First-principles data

According to r2SCAN, orthorhombic TiTaNbC3 (space group Imm2) has a unit cell dimension a of 3.132 Å, a length of lattice vector b of 4.425 Å, a lattice constant c of 9.394 Å, a density of 9.123 g/cm^3, an average nearest-neighbour interatomic distance of 2.195 Å and an average nearest-neighbor distance around Ta (CN = 6) of 2.214 Å.

According to r2SCAN, MoSi2-type Au2Al ((001)-plane biaxial strain: +0.5%) has a unit cell dimension a of 3.361 Å, a lattice constant c of 8.739 Å, a density of 14.16 g/cm^3, an average nearest-neighbour interatomic distance of 2.742 Å, a shortest Al–neighbor distance in the first coordination shell of 2.743 Å and a longest Al–X distance (X = first-shell neighbor) of 3.361 Å.